DFT results

When Sr3Ca3Zn4Ga2 (P3m1) is calculated with MACE-MPA-0 (machine-learned potential), the G<sub>Hill</sub> is 19.41 GPa, the Young's modulus E in the Hill approximation is 47.16 GPa, the highest Γ-point phonon frequency of the simulation cell is 149.9 cm-1, the ΔH<sub>mix</sub> relative to Ca<sub>3</sub>Zn<sub>2</sub>Ga (P-3m1) and Sr<sub>3</sub>Zn<sub>2</sub>Ga (P-3m1) is 13.83 meV per atom, the Poisson's ratio (Voigt–Reuss–Hill average) is 0.215 and the v<sub>L</sub> (polycrystal) is 3.685 km/s.
When Ir<sub>3</sub>Mn(11-20) surface (P-6m2) (8.0 Å slab) is calculated with LDA (remark: doubtful), the WF is 4.74 eV.
We ran HSE06 on Sb on the Te site in MnPd<sub>2</sub>Te<sub>4</sub> (I4<sub>1</sub>/amd) (1 in every 16 substituted) and found that its density of states within about 0.4 eV of the Fermi energy is 0.462 states/eV per atom, its spin polarisation of the electronic states near the Fermi level is -16.39 %, its total spin moment m<sub>s</sub> of the cell is 15.3 μ_B and its highest spin moment of any atom is 4.487 μ_B.
We ran vdW-DF-cx on a neutral As-on-Ca antisite in CaScAsO (Pmma) (32-atom cell, from the pure elements) (remark: doubtful: it includes the strain energy of another functional's geometry) and found that its ΔE<sub>f</sub> is 5.02 eV.
When Cu on the Zn site (site 1 of 3) in Zn<sub>3</sub>Cd<sub>5</sub>Se<sub>6</sub>Te<sub>2</sub> (R3m) (1 in every 9 substituted) is calculated with LDA (remark: doubtful: it includes the strain energy of another functional's geometry), the substitution energy E<sub>sub</sub> is 1.28 eV.
When Ti4Si3Ge (P2/m) is calculated with r2SCAN, the lattice parameter a is 4.305 Å, the lattice parameter b is 3.644 Å, the c is 7.576 Å and the β angle of the conventional unit cell is 93.45 degrees.
We ran N12 on Au on the Ir site in NiIrScMg (F-43m) (1 in every 8 substituted) (remark: doubtful: it includes the strain energy of another functional's geometry) and found that its substitution energy E<sub>sub</sub> is 0.34 eV.
We ran HSE06 on a neutral Al vacancy in CaScPt2Al (I-4m2) (45-atom cell) and found that its density of states within about 0.4 eV of the Fermi energy is 0.431 states/eV per atom.
We ran LDA on a neutral N vacancy defect (next to 1 In, 4 Sc and 1 Y) in InSc<sub>5</sub>Y<sub>2</sub>N<sub>8</sub> (P4/mmm) (32-atom cell, chemical potentials of the pure elements) (remark: doubtful: it includes the strain energy of another functional's geometry) and found that its ΔE<sub>f</sub> is 3.59 eV.
When Pd<sub>4</sub>Ni<sub>2</sub>Co<sub>6</sub>Fe<sub>3</sub> (Cm) is calculated with PBEsol, the net magnetic moment μ is 1.39 Bohr magnetons per atom.
We ran r2SCAN+rVV10 on Cu<sub>2</sub>NiTi(010) surface (P2<sub>1</sub>/m) (5.6 Å slab) and found that its density of states within about 0.2 eV of the Fermi energy is 0.785 states/eV per atom.
When the (10-10) surface of Sc4PtNi2Au (R-3m) (6.6 Å film) is calculated with r2SCAN+rVV10, the WF is 3.48 eV.
We ran HISS on AgCu2TiS4 (I-42m) and found that its density of states within about 0.4 eV of the Fermi energy is 0.552 states/eV per atom.
When a neutral Rb vacancy in Rb2LiInF6 (Fm-3m) (40-atom cell) is calculated with r2SCAN, the total spin moment m<sub>s</sub> of the cell is 1 μ_B and the highest spin moment of any atom is 0.047 μ_B.
When La on the K site in TaHfK<sub>2</sub>O<sub>6</sub> (Fm-3m) (1 in every 8 substituted) is calculated with r2SCAN+D3(BJ)-ATM, the density of states within about 0.4 eV of the Fermi energy is 0.368 states/eV per atom.
When BaCaAs2 (P-6m2) is calculated with HSE12, the volume per atom is 31.3 Å3/atom.
When Zn on the Ga site in SnGaMg<sub>5</sub> (P4/mmm) (1 in every 8 substituted) is calculated with LDA (remark: doubtful: it includes the strain energy of another functional's geometry), the substitution energy E<sub>sub</sub> is 0.48 eV.
When AgCaTeCl (C2/m) is calculated with HSE06+D3(BJ), the computed energy band gap is 2.61 eV.
We ran PBEsol on Sb substituting for Se (site 2 of 3) in a sheet of PtSSe (1 in 9) (remark: doubtful) and found that its WF is 5.30 eV.
We ran PBEsol on the (110) surface of K2PdF4 (C2/m) (15.0 Å film) and found that its surface energy σ is 0.28 J m-2.
We ran BEEF-vdW on the neutral As self-interstitial in BiLa<sub>4</sub>As<sub>2</sub> (P2<sub>1</sub>/m) (calculated in a cell of 28 atoms) and found that its density of states within about 0.4 eV of the Fermi energy is 0.804 states/eV per atom.
We ran SCAN+rVV10 on β-K2SO4-type barium orthosilicate (remark: doubtful: it includes the strain energy of another functional's geometry) and found that its E<sub>f</sub> is -3.38 eV/atom. Experimentally, it has a formation enthalpy of -549.03 kcal/mol (298 K).
We ran SCAN+rVV10 on AlGa<sub>3</sub>P<sub>3</sub>As(100) surface (Pmm2) (9.7 Å slab) and found that its IP is 5.53 eV.
When Ge substituting for In (site 1 of 5) in In5GaPSb5 (Cm) (1 in 15) is calculated with PBEsol (remark: doubtful), the substitution energy E<sub>sub</sub> is 0.68 eV.
When Lu substituting for Te (next to 3 As) in Ge2As2Te5 (P-3m1) (20% Lu) is calculated with r2SCAN+rVV10, the lattice parameter a is 4.087 Å, the c is 16.55 Å, the average of the 3 shortest interatomic distances from the doping site is 2.733 Å and the change in cell volume per atom is -2.994 %.
When AgHfSc(110) surface (Pnma) (8.5 Å slab) is calculated with HISS, the WF is 3.39 eV.
We ran r2SCAN+SOC on WVNb<sub>2</sub>C<sub>3</sub>(11-20) surface (R3m) (7.7 Å slab) and found that its WF is 3.72 eV.
When NiNbTa (Fddd) is calculated with r2SCAN, the volume per atom is 15.5 Å3/atom.
When 4H-silicon carbide(10-10) surface (P6<sub>3</sub>mc) (slab thickness 8.0 Å, H-passivated) is calculated with GLLB-SC, the computed direct band gap is 4.410 eV. In experiments on bulk SiC (3C, F-43m), the smallest direct gap is 5.8 eV (X5v-X1c critical point transition, assigned with band calculation, reflectivity).
We ran r2SCAN on Ni2P2U (#139) and found that its density of states within about 0.4 eV of the Fermi energy is 0.773 states/eV per atom, its spin polarisation of the electronic states near the Fermi level is 35.78 % and its highest spin moment of any atom is 2.155 μ_B.
When a neutral Au vacancy defect (next to 4 Ag and 8 Au) in AgAu<sub>4</sub>Ni (P4/mmm) (calculated in a cell of 24 atoms) is calculated with r2SCAN, the density of states within about 0.4 eV of the Fermi energy is 0.719 states/eV per atom.
When Al<sub>6</sub>ScZrHf<sub>2</sub> (C2) is calculated with r2SCAN, the crystallographic density D<sub>x</sub> is 5.925 g/cm^3, the average nearest-neighbor distance is 2.724 Å, the lattice parameter a is 13.87 Å, the lattice parameter b is 5.537 Å, the c is 9.562 Å and the β angle of the conventional unit cell is 90.03 degrees.